Simulation summary

At the r²SCAN+rVV10 level, monoclinic P21/c HfO$_2$ with 12.5% cation-site Y doping and 3.12% of O sites vacant for charge compensation (epitaxial constraint: polar phase (001), biaxial strain 0%, orientation of lowest energy for this phase, 1 SQS, Hf$_{28}$Y$_4$O$_{62}$) (remark: not checked against measurements) shows an energy difference from the polar Pca2_1 film, E − E$_{film}$(Pca2_1) of -12.2 meV per formula unit.

According to PBEsol, beryllium-doped HfO$_2$ in the polar Pca2_1 phase, Be on 3.12% of cation sites with compensating V_O on 1.56% of O sites (epitaxial constraint: polar phase (111), biaxial strain 0%, orientation of lowest energy for this phase, 1 SQS, Hf$_{31}$BeO$_{63}$) (remark: not checked against measurements) has an energy difference from the polar Pca2_1 film, E − E$_{film}$(Pca2_1) of 0.0 meV per formula unit.

At the LDA level, vacancy-compensated Ba-doped HfO$_2$ in the antipolar Pbca structure, 6.25% Ba on cation sites, 3.12% V_O on O sites (epitaxial constraint: polar phase (001), biaxial strain -2%, orientation of lowest energy for this phase, 1 SQS, Hf$_{30}$Ba$_2$O$_{62}$) (remark: not checked against measurements) shows an energy difference from the polar Pca2_1 film, E − E$_{film}$(Pca2_1) of -54.7 meV per formula unit.

At the r²SCAN+rVV10 level, vacancy-compensated Ba-doped Hf$_{0.5}$Zr$_{0.5}$O$_2$ in the antipolar Pbca structure, 3.12% Ba on cation sites, 1.56% V_O on O sites (epitaxial constraint: polar phase (111), biaxial strain -2%, orientation of lowest energy for this phase, 1 SQS, Zr$_{16}$Hf$_{15}$BaO$_{63}$) (remark: not checked against measurements) shows an energy difference from the polar Pca2_1 film, E − E$_{film}$(Pca2_1) of -29.7 meV per formula unit.

At the r²SCAN+rVV10 level, O-deficient antipolar orthorhombic (Pbca) Hf$_{0.5}$Zr$_{0.5}$O$_2$ with 1.56% of the O sites vacant, uncompensated (epitaxial constraint: polar phase (111), biaxial strain -2%, orientation of lowest energy for this phase, 1 SQS, Hf$_{16}$Zr$_{16}$O$_{63}$) (remark: not checked against measurements) shows an energy difference from the polar Pca2_1 film, E − E$_{film}$(Pca2_1) of -23.3 meV per formula unit.

At the HSE06 on r²SCAN+rVV10 geometries level, tetragonal (P42/nmc) HfO2 with Y on 6.25% of the cation sites and compensating vacancies on 1.56% of the O sites (clamped to the polar phase's (001) plane at -1% biaxial strain, in its own lowest orientation, one quasi-random Hf30Y2O63 cell) (remark: the same calculation in r2SCAN+rVV10 missed its lab check) shows an energy difference from the polar Pca2_1 film, E − E$_{film}$(Pca2_1) of 38.7 meV per formula unit.

At the LDA level, vacancy-compensated In-doped ZrO$_2$ in the antipolar Pbca structure, 6.25% In on cation sites, 1.56% V_O on O sites (epitaxial constraint: polar phase (001), biaxial strain 0%, orientation of lowest energy for this phase, 1 SQS, Zr$_{30}$In$_2$O$_{63}$) (remark: not checked against measurements) shows an energy difference from the polar Pca2_1 film, E − E$_{film}$(Pca2_1) of -9.9 meV per formula unit.

According to r²SCAN+rVV10, monoclinic (P21/c) Hf0.5Zr0.5O2 (clamped to the polar phase's (011) plane at +2% biaxial strain, in its own lowest orientation, one quasi-random Hf16Zr16O64 cell) (remark: not checked against measurements) has an energy difference from the polar Pca2_1 film, E − E$_{film}$(Pca2_1) of 22.6 meV per formula unit.

According to LDA, monoclinic P21/c ZrO$_2$ with 3.12% cation-site Be doping and 1.56% of O sites vacant for charge compensation (epitaxial constraint: polar phase (001), biaxial strain +2%, orientation of lowest energy for this phase, 1 SQS, Zr$_{31}$BeO$_{63}$) (remark: not checked against measurements) has an energy difference from the polar Pca2_1 film, E − E$_{film}$(Pca2_1) of -78.9 meV per formula unit.

At the LDA level, tetragonal (P42/nmc) ZrO2 with Ti on 12.5% of the cation sites (clamped to the polar phase's (111) plane at 0% biaxial strain, in its own lowest orientation, one quasi-random Zr28Ti4O64 cell) (remark: the same calculation in r2SCAN+rVV10 missed its lab check) shows an energy difference from the polar Pca2_1 film, E − E$_{film}$(Pca2_1) of 8.9 meV per formula unit.

At the r2SCAN level, monoclinic (P21/c) ZrO2 with Ce on 12.5% of the cation sites (clamped to the polar phase's (001) plane at -2% biaxial strain, in its own lowest orientation, one quasi-random Zr28Ce4O64 cell) (remark: not checked against measurements; the monoclinic phase is strongly distorted) shows an energy difference from the polar Pca2_1 film, E − E$_{film}$(Pca2_1) of -17.5 meV per formula unit.

According to r²SCAN+rVV10, monoclinic P21/c Hf$_{0.5}$Zr$_{0.5}$O$_2$ with 12.5% cation-site Y doping and 3.12% of O sites vacant for charge compensation (epitaxial constraint: polar phase (001), biaxial strain +2%, orientation of lowest energy for this phase, 1 SQS, Hf$_{14}$Zr$_{14}$Y$_4$O$_{62}$) (remark: not checked against measurements) has an energy difference from the polar Pca2_1 film, E − E$_{film}$(Pca2_1) of -44.6 meV per formula unit.

At the PBEsol level, vacancy-compensated Gd-doped Hf$_{0.5}$Zr$_{0.5}$O$_2$ in the antipolar Pbca structure, 12.5% Gd on cation sites, 3.12% V_O on O sites (epitaxial constraint: polar phase (001), biaxial strain +2%, orientation of lowest energy for this phase, 1 SQS, Hf$_{14}$Zr$_{14}$Gd$_4$O$_{62}$) (remark: not checked against measurements) shows an energy difference from the polar Pca2_1 film, E − E$_{film}$(Pca2_1) of -13.9 meV per formula unit.

At the r2SCAN level, monoclinic P21/c ZrO$_2$ with 12.5% cation-site Sc doping and 3.12% of O sites vacant for charge compensation (epitaxial constraint: polar phase (001), biaxial strain +2%, orientation of lowest energy for this phase, 1 SQS, Zr$_{28}$Sc$_4$O$_{62}$) (remark: not checked against measurements; the polar phase is strongly distorted) shows an energy difference from the polar Pca2_1 film, E − E$_{film}$(Pca2_1) of -75.8 meV per formula unit.

According to r²SCAN+rVV10, vacancy-compensated Er-doped ZrO$_2$ in the antipolar Pbca structure, 6.25% Er on cation sites, 1.56% V_O on O sites (epitaxial constraint: polar phase (001), biaxial strain 0%, orientation of lowest energy for this phase, 1 SQS, Zr$_{30}$Er$_2$O$_{63}$) (remark: not checked against measurements) has an energy difference from the polar Pca2_1 film, E − E$_{film}$(Pca2_1) of -7.7 meV per formula unit.

According to HSE06 on r²SCAN+rVV10 geometries, O-deficient t-ZrO$_2$ (P42/nmc) with 1.56% of O sites vacant and uncompensated (epitaxially matched to polar-phase (111) at -2% in-plane biaxial strain, oriented to minimize its own energy, Zr$_{32}$O$_{63}$ cell) (remark: the same calculation in r2SCAN+rVV10 missed its lab check) has an energy difference from the polar Pca2_1 film, E − E$_{film}$(Pca2_1) of 7.4 meV per formula unit.

At the PBEsol level, t-phase ZrO$_2$ (P42/nmc) with 6.25% Sr (cation-site basis) and 3.12% compensating O vacancies (O-site basis) (epitaxial constraint: polar phase (111), biaxial strain -2%, orientation of lowest energy for this phase, 1 SQS, Zr$_{30}$Sr$_2$O$_{62}$) (remark: the same calculation in r2SCAN+rVV10 missed its lab check) shows an energy difference from the polar Pca2_1 film, E − E$_{film}$(Pca2_1) of -30.1 meV per formula unit.

According to r2SCAN, antipolar orthorhombic (Pbca) Hf0.5Zr0.5O2 with uncompensated vacancies on 3.12% of the O sites (clamped to the polar phase's (111) plane at +2% biaxial strain, in its own lowest orientation, one quasi-random Hf16Zr16O62 cell) (remark: not checked against measurements) has an energy difference from the polar Pca2_1 film, E − E$_{film}$(Pca2_1) of -5.5 meV per formula unit.

According to PBEsol, vacancy-compensated Mg-doped Hf$_{0.5}$Zr$_{0.5}$O$_2$ in the antipolar Pbca structure, 6.25% Mg on cation sites, 3.12% V_O on O sites (epitaxial constraint: polar phase (001), biaxial strain -2%, orientation of lowest energy for this phase, 1 SQS, Hf$_{15}$Zr$_{15}$Mg$_2$O$_{62}$) (remark: not checked against measurements) has an energy difference from the polar Pca2_1 film, E − E$_{film}$(Pca2_1) of -41.4 meV per formula unit.

According to HSE06 on r²SCAN+rVV10 geometries, monoclinic P21/c ZrO$_2$ with 6.25% cation-site Ba doping and 3.12% of O sites vacant for charge compensation (epitaxial constraint: polar phase (001), biaxial strain -2%, orientation of lowest energy for this phase, 1 SQS, Zr$_{30}$Ba$_2$O$_{62}$) (remark: not checked against measurements) has an energy difference from the polar Pca2_1 film, E − E$_{film}$(Pca2_1) of -23.4 meV per formula unit.

According to LDA, monoclinic P21/c HfO$_2$ with 6.25% cation-site Nd doping and 1.56% of O sites vacant for charge compensation (epitaxial constraint: polar phase (111), biaxial strain +2%, orientation of lowest energy for this phase, 1 SQS, Hf$_{30}$Nd$_2$O$_{63}$) (remark: not checked against measurements) has an energy difference from the polar Pca2_1 film, E − E$_{film}$(Pca2_1) of -6.3 meV per formula unit.

According to LDA, vacancy-compensated Zn-doped ZrO$_2$ in the antipolar Pbca structure, 3.12% Zn on cation sites, 1.56% V_O on O sites (epitaxial constraint: polar phase (001), biaxial strain +2%, orientation of lowest energy for this phase, 1 SQS, Zr$_{31}$ZnO$_{63}$) (remark: not checked against measurements) has an energy difference from the polar Pca2_1 film, E − E$_{film}$(Pca2_1) of -18.6 meV per formula unit.

At the HSE06 on r²SCAN+rVV10 geometries level, tetragonal (P42/nmc) HfO2 with Ca on 6.25% of the cation sites and compensating vacancies on 3.12% of the O sites (clamped to the polar phase's (111) plane at 0% biaxial strain, in its own lowest orientation, one quasi-random Hf30Ca2O62 cell) (remark: the same calculation in r2SCAN+rVV10 missed its lab check; the tetragonal cell is distorted, and is tetragonal only on average) shows an energy difference from the polar Pca2_1 film, E − E$_{film}$(Pca2_1) of -15.3 meV per formula unit.

At the PBEsol level, vacancy-compensated Gd-doped HfO$_2$ in the antipolar Pbca structure, 6.25% Gd on cation sites, 1.56% V_O on O sites (epitaxial constraint: polar phase (111), biaxial strain 0%, orientation of lowest energy for this phase, 1 SQS, Hf$_{30}$Gd$_2$O$_{63}$) (remark: not checked against measurements) shows an energy difference from the polar Pca2_1 film, E − E$_{film}$(Pca2_1) of -11.3 meV per formula unit.

According to PBEsol, Pca2₁ Hf$_{0.5}$Zr$_{0.5}$O$_2$ with 12.5% Ce on the cation sites (epitaxial constraint: polar phase (111), biaxial strain +2%, orientation of lowest energy for this phase, 1 SQS, Hf$_{14}$Zr$_{14}$Ce$_4$O$_{64}$) (remark: not checked against measurements) has an energy difference from the polar Pca2_1 film, E − E$_{film}$(Pca2_1) of 0.0 meV per formula unit.

According to r2SCAN, tetragonal (P42/nmc) ZrO2 with Gd on 12.5% of the cation sites and compensating vacancies on 3.12% of the O sites (clamped to the polar phase's (001) plane at 0% biaxial strain, in its own lowest orientation, one quasi-random Zr28Gd4O62 cell) (remark: the same calculation in r2SCAN+rVV10 missed its lab check; a more distorted form of the stress-free polar phase is lower; the tetragonal cell is distorted, and is tetragonal only on average) has an energy difference from the polar Pca2_1 film, E − E$_{film}$(Pca2_1) of -23.1 meV per formula unit.

At the r2SCAN level, lanthanum-doped HfO$_2$ in the polar Pca2_1 phase, La on 6.25% of cation sites with compensating V_O on 1.56% of O sites (epitaxial constraint: polar phase (001), biaxial strain +1%, orientation of lowest energy for this phase, 1 SQS, Hf$_{30}$La$_2$O$_{63}$) (remark: not checked against measurements) shows an energy difference from the polar Pca2_1 film, E − E$_{film}$(Pca2_1) of -5.5 meV per formula unit.

At the PBEsol level, erbium-doped Hf$_{0.5}$Zr$_{0.5}$O$_2$ in the polar Pca2_1 phase, Er on 6.25% of cation sites with compensating V_O on 1.56% of O sites (epitaxial constraint: polar phase (111), biaxial strain 0%, orientation of lowest energy for this phase, 1 SQS, Hf$_{15}$Zr$_{15}$Er$_2$O$_{63}$) (remark: not checked against measurements) shows an energy difference from the polar Pca2_1 film, E − E$_{film}$(Pca2_1) of 0.0 meV per formula unit.

At the PBEsol level, m-phase Hf$_{0.5}$Zr$_{0.5}$O$_2$ (P21/c) with a titanium content of 12.5% of all cations (epitaxial constraint: polar phase (111), biaxial strain +2%, orientation of lowest energy for this phase, 1 SQS, Hf$_{14}$Zr$_{14}$Ti$_4$O$_{64}$) (remark: not checked against measurements) shows an energy difference from the polar Pca2_1 film, E − E$_{film}$(Pca2_1) of -22.6 meV per formula unit.

At the PBEsol level, tetragonal (P42/nmc) HfO2 with Sc on 6.25% of the cation sites and compensating vacancies on 1.56% of the O sites (clamped to the polar phase's (001) plane at -1% biaxial strain, in its own lowest orientation, one quasi-random Hf30Sc2O63 cell) (remark: the same calculation in r2SCAN+rVV10 missed its lab check) shows an energy difference from the polar Pca2_1 film, E − E$_{film}$(Pca2_1) of 54.7 meV per formula unit.

At the PBEsol level, vacancy-compensated Gd-doped Hf$_{0.5}$Zr$_{0.5}$O$_2$ in the antipolar Pbca structure, 6.25% Gd on cation sites, 1.56% V_O on O sites (epitaxial constraint: polar phase (001), biaxial strain +2%, orientation of lowest energy for this phase, 1 SQS, Hf$_{15}$Zr$_{15}$Gd$_2$O$_{63}$) (remark: not checked against measurements) shows an energy difference from the polar Pca2_1 film, E − E$_{film}$(Pca2_1) of -18.6 meV per formula unit.

According to PBEsol, t-phase ZrO$_2$ (P42/nmc) with 6.25% Ca (cation-site basis) and 3.12% compensating O vacancies (O-site basis) (epitaxial constraint: polar phase (001), biaxial strain 0%, orientation of lowest energy for this phase, 1 SQS, Zr$_{30}$Ca$_2$O$_{62}$) (remark: the same calculation in r2SCAN+rVV10 missed its lab check; the polar phase is strongly distorted; the tetragonal cell is distorted, and is tetragonal only on average) has an energy difference from the polar Pca2_1 film, E − E$_{film}$(Pca2_1) of -9.2 meV per formula unit.